DFT results

* monoclinic HfO2 (P21/c), Ti on Hf's site next to a vacancy of O, charge +1, spin 1/2, on the O site with 3 Hf at a mean 2.08 Å, about C1 symmetry: r2SCAN on HSE06 geometries net spin on all the Hf atoms 0.06 electrons, net spin on all the O atoms 0.12 electrons, net spin on all the Ti atoms 0.82 electrons
* a-Ta$_2$O$_5$ slab with 4.7 surface OH per nm², reaction O-H* + SiMe2(NMe2)2 → O-SiMe2(NMe2)* + HNMe2 (SiMe2(NMe2)2 = bis(dimethylamino)dimethylsilane), supercell area 1.27 nm², p$_{gas}$ = 10 Pa: transition-state theory on rev-vdW-DF2//r2SCAN+rVV10 (remark: this method missed its lab check on sticking probabilities; a lower path may exist; one patch of a glass that a learned potential made; the saddle may be that of another motion; the slab has a lower form; with estimated vibrations) log10 of the net rate per site in s⁻¹, ignoring competing reactions (150 °C) 4.3, log10 of the net rate per site in s⁻¹, ignoring competing reactions (250 °C) 4.3, log10 of the net rate per site in s⁻¹, ignoring competing reactions (350 °C) 4.0, log10 of the net rate per site in s⁻¹, ignoring competing reactions (450 °C) 3.5
* bare Cu(111) slab, reaction Ru(EtCp)2 → C14H17Ru* + H* (by C-H scission; Ru(EtCp)2 = bis(ethylcyclopentadienyl)ruthenium) at a full inhibitor layer of CF3COOH (bound by CF3COOH → C2O2F3* + ½ H2; 6.1 per nm²), less one molecule per cell,, supercell area of 1.48 nm²: r2SCAN+rVV10 reacting C-H distance at the transition state 2.01 Å, reacting H-Cu distance at the transition state 1.63 Å, reacting C-Cu distance at the transition state 2.27 Å
* an isolated pair of neutral F and Ne atoms, lowest electronic state found, classical scattering by the repulsive part of the potential, by centre-of-mass energy: scalar-relativistic MP2 (remark: not checked against measurements) momentum-transfer cross section (at 100 eV) 1.62 Å², momentum-transfer cross section (at 300 eV) 0.862 Å², momentum-transfer cross section (at 1000 eV) 0.383 Å², momentum-transfer cross section (at 3000 eV) 0.143 Å²
* protolytic cleavage of a ligand from TiCl$_4$ by CH$_3$CH(CH$_3$)OH yielding Ti(CH$_3$CH(CH$_3$)O)Cl$_3$ and HCl in the gas phase: transition-state theory with Eckart tunneling on PW6B95-D3(BJ)//ωB97X-D3(BJ) (remark: the same calculation in ωB97M-V missed its lab check on rates) log10 of the rate constant in cm³ molecule⁻¹ s⁻¹ (100 °C, high-pressure limit) -16.7, log10 of the rate constant in cm³ molecule⁻¹ s⁻¹ (200 °C, high-pressure limit) -16.3, log10 of the rate constant in cm³ molecule⁻¹ s⁻¹ (300 °C, high-pressure limit) -16.1, log10 of the rate constant in cm³ molecule⁻¹ s⁻¹ (400 °C, high-pressure limit) -15.9
* interstitial H near the interface of amorphous ZrO2 on amorphous Al2O3, 2.7 Å into the amorphous Al2O3 from interface 1, bonded to 1 O at charge +1, bonded to 1 Al at charge -1: DFT-r2SCAN (remark: one site in one model; shallow levels aren't counted) stable charge with the Fermi level at the VBM of amorphous ZrO2 1 e, stable charge with the Fermi level at the CBM of amorphous ZrO2 -1 e
* bond cleavage in I2* to give 2 I* at the PtSi(011) surface terminated by Si atoms (Miller indices for b < a < c): optB88-vdW//rev-vdW-DF2 (remark: the same calculation in rev-vdW-DF2 missed its lab check; no saddle, as the path falls straight to the products; a reactant or product has no intact minimum) energy of the proposed path's top relative to the gas-phase reactant -2.49 eV
* La-substituted wurtzite Ga$_{0.75}$Sc$_{0.25}$N (12.5% cation-site substitution), unstressed, disorder represented by a single Ga$_{30}$Sc$_{12}$La$_6$N$_{48}$ quasirandom cell: DFT-PBEsol (remark: not checked against measurements) static permittivity perpendicular to c (at fixed strain) 13.51, static permittivity along c (at fixed strain) 17.52
* zinc blende GaSb, Si$_\text{Sb}$ center, 1×10²⁰ cm⁻³ of defects in the -1 charge state, neglecting phonon-carrier scattering: r2SCAN + T-matrix and Boltzmann transport (remark: this method missed its lab check on dopants that give free carriers; the defect's scattering is probably a little low) reduction of the lattice thermal conductivity at 300 K 27 %, added thermal resistivity at 300 K 10 m K/kW
* NH$_3$ adsorbed on amorphous SiO$_2$ with 4.1 F per nm², adsorbed as the whole molecule, 0.69 per square nanometre: r2SCAN+rVV10 (remark: one small patch, and a learned potential made the glass; the surface is metastable, as it has a lower form) deformation energy of the surface 1.05 eV, deformation energy of the adsorbate 0.00 eV, interaction energy of the deformed adsorbate and surface -1.65 eV, nonlocal dispersion term of the adsorption energy -0.11 eV, zero-point energy change on adsorption 0.16 eV, highest harmonic wavenumber of the adsorbate 3577 cm-1
* wurtzite GaN alloyed with Sc at 25% of cation sites, where Sc-containing and Sc-free basal cation planes alternate, no applied stress or strain, modeled with a Ga$_{36}$Sc$_{12}$N$_{48}$ cell: DFT-HSE06 (remark: not checked against measurements) static permittivity perpendicular to c (at fixed strain) 10.22, static permittivity along c (at fixed strain) 11.52
* layered hexagonal GaN (held flat) where O fills 12.5% of the anion sites and compensating vacancies fill 4.17% of the cation sites, no applied stress or strain, modeled with a Ga$_{46}$N$_{42}$O$_6$ cell: HSE06 on r2SCAN+rVV10 geometries (remark: not checked against measurements) energy relative to the wurtzite phase 433.7 meV per formula unit